Q: What does PBEsol give for TiNbPt6 (P4/mmm) (fixed TiNbRu6 cell)?
A: The electron-phonon resistivity at 300 K is 34.4 μΩ·cm.

Task: estimate the r2SCAN+D3(BJ) result for YZr4O9 (P1) (at 10 GPa).
Answer: mean density of states in a window of roughly ±0.4 eV centred on EF 0.276 states/eV per atom

Q: What does r2SCAN give for Hf2ZrCN (R3m)?
A: The lattice parameter a is 3.274 Å, the c lattice constant is 23.59 Å, the density is 10.79 g/cc and the mean nearest-neighbor separation is 2.275 Å.

Task: estimate the PBEsol result for α-quartz SiO2 (P3221) (+6.75% [1-100]/[0001] shear strain).
Answer: strain-induced change in total energy 10.43 meV per atom and shearing stress (τ) 3.953 GPa